DFT results

PBEsol gives PdFeNb₆ in Pm3̄ a formation energy of -0.1 eV/atom.
r2SCAN gives Cr₇Ti₆ in R3̄m (remark: doubtful: it includes the strain energy of another functional's geometry) a formation energy of 0.1 eV/atom.
SevenNet-0 (machine-learned potential) gives PrSeCl in P4/nmm a formation energy of -2.1 eV/atom.
vdW-DF3-opt1 gives Sn₂BaTe₃ in P3̄m1 (P-3m1 order with 17% unlike pairs) (remark: doubtful: it includes the strain energy of another functional's geometry) a formation energy of -0.8 eV/atom.
r2SCAN predicts that CoRh in Pm3̄m (remark: doubtful: it includes the strain energy of another functional's geometry) has a formation energy of 0.0 eV/atom.
MACE-MPA-0 (machine-learned potential) predicts that MoNbN₂ in Pmma has a formation energy of -0.7 eV/atom.
r²SCAN+rVV10 gives ZrTeS4 in P2/m (remark: doubtful: it includes the strain energy of another functional's geometry) a formation energy of -0.9 eV/atom.
LDA predicts that Al₅InSbAs₅ in Pmm2 (remark: doubtful: it includes the strain energy of another functional's geometry) has a formation energy of -0.4 eV/atom.
PBEsol predicts that In₂TaO₄ in Imma has a formation energy of -1.8 eV/atom.
rev-vdW-DF2 gives In3S4 in R-3m a formation energy of -0.6 eV/atom.
r²SCAN+rVV10 predicts that VWSe3Te in C2/m has a formation energy of -0.5 eV/atom.
HSE06 predicts that HgCdSSe in Cm has a formation energy of -0.5 eV/atom.
PBEsol predicts that In₅Sb₃S in P6₃/mcm has a formation energy of -0.1 eV/atom.
PBEsol gives Pb2CdSnTe4 in Cmme (remark: doubtful: it relaxed to a cell whose proportions differ from the given one's by over 8%) a formation energy of -0.3 eV/atom.
r2SCAN gives Ga₂Cu₃Ti₅ in P3m1 a formation energy of 0.0 eV/atom.
r²SCAN+D3(BJ)-ATM predicts that AuAgK₂Se₂ in P6̄m2 has a formation energy of -0.8 eV/atom.
revTPSS gives C₁₈H₈Se₄ in P2₁/c (remark: doubtful: it includes the strain energy of another functional's geometry) a formation energy of 0.1 eV/atom.
r²SCAN-L gives InNbF₃ in Pm3̄m a formation energy of -1.8 eV/atom.
PBEsol gives Al₃RuHf₂ in P6₃/mmc a formation energy of -0.6 eV/atom.
MACE-MPA-0 (machine-learned potential) predicts that ordered LiAl₀.₂₅Ga₀.₇₅O₂ in P1 has a formation energy of -2.3 eV/atom.
rev-vdW-DF2 predicts that Bi6Se4S2Te3 in C2/m has a formation energy of -0.3 eV/atom.
MACE-MPA-0 (machine-learned potential) predicts that TiSc₂N₃ in Cmmm has a formation energy of -1.9 eV/atom.
r2SCAN predicts that Y₅OSe₄ in I4/m has a formation energy of -2.1 eV/atom.
LDA predicts that In₄Y in P2₁/m (remark: doubtful: it includes the strain energy of another functional's geometry) has a formation energy of -0.4 eV/atom.